DFT results

Within DFT-r2SCAN, Li2CuW2O8 [P-1] is found to have a net magnetic moment μ of 0.00 Bohr magnetons per atom. Within DFT-PBE, alpha-Cs3Sb2Cl9 [P-3m1] is found to have a net magnetic moment μ of 0.00 Bohr magnetons per atom. CdPbBr4 [No. 166] was studied in HSE06+D3, where its net magnetic moment μ equals 0.00 Bohr magnetons per atom. TiTl4Se4 [No. 14] was studied in r2SCAN+rVV10, where its net magnetic moment μ equals 0.00 Bohr magnetons per atom. Within DFT-PBE, cubic perovskite lanthanum cobalt oxide is found to have a net magnetic moment μ of 0.30 Bohr magnetons per atom. When LaCoO3 (phase not stated) is measured, the saturation moment per atom is 0.14 μB (film, 10 K, epitaxially strained on LSAT(111)). Within DFT-r2SCAN, Ga3CuRh4 [No. 229] is found to have a net magnetic moment μ of 0.00 Bohr magnetons per atom. Within DFT-r2SCAN, PbMn2O4 [Ama2] is found to have a net magnetic moment μ of 0.00 Bohr magnetons per atom. CrNa2O3 [No. 15] was studied in r2SCAN+U (remark: the magnetic order is undecided), where its net magnetic moment μ equals 0.00 Bohr magnetons per atom. Within r2SCAN+rVV10, SiCCl2F6 [No. 111] is found to have a net magnetic moment μ of 0.00 Bohr magnetons per atom. Ti2GeO6 [No. 5] was studied in DFT-r2SCAN, where its net magnetic moment μ equals 0.00 Bohr magnetons per atom. Within DFT-r2SCAN, Mo2KCl4F3 [No. 5] is found to have a net magnetic moment μ of 0.00 Bohr magnetons per atom. Within r2SCAN+U, CdNiO3 [P63/mmc] is found to have a net magnetic moment μ of 0.00 Bohr magnetons per atom. manganese(III) oxyhydroxide (MnO(OH)) [No. 19] was studied in r2SCAN+U, where its net magnetic moment μ equals 1.00 Bohr magnetons per atom. thallium bismuth diselenide (TlBiSe2) [No. 166] was studied in DFT-r2SCAN, where its net magnetic moment μ equals 0.00 Bohr magnetons per atom. Within DFT-r2SCAN, cadmium metagermanate (CdGeO3) [No. 15] is found to have a net magnetic moment μ of 0.00 Bohr magnetons per atom. GaO [P63/mmc] was studied in DFT-HSE06, where its net magnetic moment μ equals 0.00 Bohr magnetons per atom.